* reaction Ni(tmeda)(CH3)Cl* → Ni(tmeda)Cl* + CH3* on Al-terminated NiAl(100), tmeda: tetramethylethylenediamine: r2SCAN+rVV10//rev-vdW-DF2 (remark: this method puts whole depositions too far uphill; a bond is so stretched that an adsorbate may be little more than its pieces) energy of reaction with all species adsorbed separately -1.38 eV
* cyclo[C(CH3)(SiCl)CHCHCHCH](ads) → MeCp(ads) + SiCl(ads) on HfSi(210) with Si termination (b < c < a setting): r2SCAN+rVV10//rev-vdW-DF2 (remark: not checked against measurements) energy of reaction with all species adsorbed separately -0.30 eV
* hydroxylated α-cristobalite SiO2(101) with 4.9 single silanols per nm², reaction O-AlMeCl* + OH → O-AlMe(OH)* + Cl (ligand's substitution by a radical; following O-H* + AlMe2Cl → O-AlMeCl* + CH4; the grafted Al is bonded to one O and one OH of the surface), 1.63 nm² slab cell: rev-vdW-DF2//r2SCAN+rVV10 (remark: not checked against measurements) net reaction energy including product desorption, from separated reactants to separated products -0.68 eV, product-complex energy relative to the separated reactants (products adsorbed, not yet desorbed) -1.26 eV, E_des (product) 0.58 eV
* reaction Al(hfac)I2* → AlI2* + hfac* on Al/Cu-terminated θ-CuAl2(101), hfac: hexafluoroacetylacetonate: RPBE//rev-vdW-DF2 (remark: this method puts whole depositions too far uphill; the surface itself rearranges) energy of reaction with all species adsorbed separately 0.50 eV
* H/Si0.5Ge0.5(100)-(2×1) at a coverage of one H on each dimer atom, etch step (*Ge)GeH3 + *Ge-H → *Ge + *Ge + GeH4(g) (GeH4 leaving, with a neighbour's H; once the site has reacted with 2 H2), periodic slab with a lateral area of 1.22 nm²: RPBE//r2SCAN+rVV10 (remark: r2SCAN+rVV10 missed its lab check on desorption; may include the relief of strain in an etched pit; one random arrangement of the alloy) energy of reaction to form the isolated products 0.37 eV, energy required to desorb the volatile reaction product -0.19 eV
* the reaction cyclo[CH2CH2CH2CH2CH2]* → cyclo[CH2CH2CH2CH2CH]* + H* on Rh(100): RPBE//rev-vdW-DF2 (remark: not checked against measurements) energy of reaction with all species adsorbed separately 0.26 eV
* Ge(111), with one Br on each top Ge atom, etch step (*Ge)2GeBr2 → the surface without it + GeBr2(g) (GeBr2 leaving; once the site has reacted with 1 HBr), 1.25 nm² cell: HSE06-D3(BJ)//r2SCAN+rVV10 (remark: r2SCAN+rVV10 missed its lab check on desorption; includes the relief of any strain from the step before; includes the strain of a crowded layer) energy of reaction to form the isolated products 0.93 eV, energy required to desorb the volatile reaction product 0.70 eV
* hydroxylated Y2O3 (bixbyite) (111), 3.1 bridging OH/nm^2, reaction O-H* + TiCl4 → O-TiCl3* + HCl (first ligand exchange), 1.94 nm² slab cell: HSE06-D3(BJ)//r2SCAN+rVV10 (remark: not checked against measurements; other bonds change too) net reaction energy including product desorption, from separated reactants to separated products -2.41 eV, E_des (product) 0.35 eV
* reaction Ti(CH3CH(CH3)O)* → Ti* + CH3CH(CH3)O* on Si/Ti-terminated C54-TiSi2(131) (axes a < b < c): rev-vdW-DF2 (remark: this method puts whole depositions too far uphill) energy of reaction with all species adsorbed separately 0.60 eV
* loss of a C atom from CNH2* to the Co/Si-terminated CoSi2(110) surface, leaving NH2* + C*: RPBE//rev-vdW-DF2 (remark: not checked against measurements) energy of reaction with all species adsorbed separately -0.21 eV
* conversion of adsorbed Pt(CH3)F5 and adsorbed hydrogen into adsorbed PtF5 and adsorbed CH4 on Pt(111): RPBE//rev-vdW-DF2 (remark: this method puts whole depositions too far uphill) energy of reaction with all species adsorbed separately 0.21 eV
* reaction HfH(cyclo[CCHCHCHCH])Cp(NH)Cl* → HfH(cyclo[CCHCHCHCH])(NH)Cl* + (Cp)* on Hf/N-terminated HfN(100): r2SCAN+rVV10//rev-vdW-DF2 (remark: this method puts whole depositions too far uphill) energy of reaction with all species adsorbed separately -0.01 eV
* dissociation of adsorbed CFO into adsorbed CF and O on O-precovered Ru(0001) (9.8 O atoms per nm²), simulation cell of 1.02 nm² in the surface plane: r2SCAN+rVV10//rev-vdW-DF2 (remark: not checked against measurements) energy of reaction with all species adsorbed separately 0.09 eV
* loss of one Cl atom from adsorbed Al(CH3)Cl2 to the Al/Ru-terminated RuAl(110) surface, leaving Al(CH3)Cl* and Cl*: RPBE//rev-vdW-DF2 (remark: this method puts whole depositions too far uphill) energy of reaction with all species adsorbed separately 0.02 eV
* amorphous hydrogenated silicon-rich nitride (SiN:H) with 13 atomic percent hydrogen (simulation cell Si52N56H16), reaction Si-Si + HCl → Si-Cl + H-Si of one molecule with one Si-Si bond, at one 2.43 Å bond picked for a low transition state, with the attacked Si bonded to 1 H, 2 N and 1 Si, and the leaving Si to 3 N and 1 Si at angles of 91°, 98° and 145° to the bond: rev-vdW-DF2 on r2SCAN+rVV10 geometries (remark: the same calculation in r2SCAN+rVV10 missed its lab check on reaction energies; the glass is a bond-switching model) product-state energy with the free molecule plus empty glass as the zero of energy (negative = more stable) -0.08 eV
* Si3H8* → SiH3SiHSiH3* + H* on the Sc/Si-terminated ScSi(010) surface (lattice constants c < a < b): optB88-vdW//rev-vdW-DF2 (remark: not checked against measurements) energy of reaction with all species adsorbed separately -0.24 eV